DFT results

Crystal; Symmetry; Case; Theory; Lowest optical phonon frequency at Γ (imaginary shown as negative) [cm⁻¹]
B2NAs; P-4m2; +1% biaxial strain parallel to (110), zero out-of-plane strain; GGA-PBEsol; 306.2
BaSi2 (barium silicide); P6/mmm; at 2 gigapascals; r2SCAN+D3(BJ); -87.62
IrSi2; Fm-3m; +2.4% strain along the [001] axis, no transverse cell relaxation; r2SCAN meta-GGA; 254.5
MgIn; P4/mmm; (110) plane strained biaxially by -2%; GGA-PBE; 122.0
CuPt-ordered Ga2PAs; R3m; -; GGA-PBEsol; 68.61
In2BN3; Cmc21; -; PET-OMat-S+D3(BJ) (machine-learned potential); 105.9
InGa3As4; Amm2; +1.5% biaxial strain in the (001) plane; SevenNet-0 (machine-learned potential); 53.23
Nb2MoSi6; C222; -; MACE-MPA-0 (machine-learned potential); 166.9
ordered AlAs0.25Sb0.75; P-43m; -; GGA-PBEsol; 64.75
ordered Ga0.5Al0.5N; P3m1; -1.5% strain along the [1-100] axis, no transverse cell relaxation; MACE-MPA-0 (machine-learned potential); 172.6
ordered W0.5Mo0.5; Cmme; at 12 gigapascals; PET-OMat-S (machine-learned potential); 106.8
Fe3CoNi8; P2/m; -; EAM (force field); 81.48